{"formula": "low-density amorphous InGaZnO4 (5.53 g/cm³)", "case": "O atom (neighbours Ga at 1.82 Å (which has 4 O), Ga at 1.83 Å (4 O), In at 2.10 Å (5 O)), sample 8, generated by quenching, no defect introduced, smeared by 1 eV, energy axis anchored to the peak position measured for ZnO", "xc": "LAK with a full core hole on r2SCAN geometries", "remark": "such values missed their lab check; a learned potential made the glass", "O K-edge onset energy (σ = 0.25 Mb) [eV]": 532.39, "centre of gravity of the oxygen K-edge X-ray absorption spectrum over 528–548 eV [eV]": 538.98, "O K-edge XANES peak energy (peak 1 of 2) [eV]": 533.6, "E_peak (O K-edge XAS, 2nd of 2 peaks) [eV]": 537.5}